When the band of the bend of OH bonded to two Ga (one mode per cell) at the reacting site after the step O-GaMe2* + H2O → O-GaMe(OH)* + CH4 (earlier: GaMe3 binds at O-H and loses Me as CH4) on amorphous InGaZnO4 with 6.9 OH per nm² (1.2 nm² cell) is calculated with rev-vdW-DF2 (remark: such values missed their lab check in r2SCAN+rVV10; one small patch, and a learned potential made the glass; the product may have lower forms), the harmonic wavenumber is 899 cm-1.
We ran r2SCAN+rVV10 on a loss peak (mostly the O-H stretch of hydrogen-bonded OH bonded to two Hf) in the infrared difference spectrum (after less before, reacting groups only, field normal to the surface, 20 cm-1 line width) of the step O-H* + InMe3 → O-InMe2* + CH4 on hydroxylated m-HfO₂(1̄11) (2.3 terminal OH and 2.3 μ-OH per nm²) (1.3 nm² cell) (remark: such values missed their lab check in r2SCAN+rVV10; noisy force constants; the product may have lower forms) and found that its harmonic wavenumber is 3112 cm-1.
When the band of the rock of CH3 bonded to Si (mixed with the antisymmetric Si-C stretch of CH3 bonded to Si; the 3rd highest in wavenumber of 3 such; 3 modes per cell) at the reacting site after the step SiMe3(NMe2) → SiMe3* + NMe2* on pristine GaAs(110) (1.4 nm² cell) is calculated with r2SCAN+rVV10 (remark: the product may have lower forms), the harmonic wavenumber (intensity-weighted mean) is 690 cm-1 and the harmonic wavenumber with D in place of H is 540 cm-1.
We ran r2SCAN+rVV10 on the band of the Al-O stretch of OH bonded to two Al (mixed with the Al-O stretch of OH bonded to two Al and Ru; one mode per cell) at the reacting site after the step O-H* + Ru(EtCp)2 → O-Ru(EtCp)* + EtCpH on hydroxylated α-Al₂O₃(0001) with a bridging OH density of 15.3 nm⁻² (1.4 nm² cell) (remark: such values missed their lab check in r2SCAN+rVV10; the product may have lower forms; less sure, as it couples to atoms that were held) and found that its harmonic wavenumber is 626 cm-1.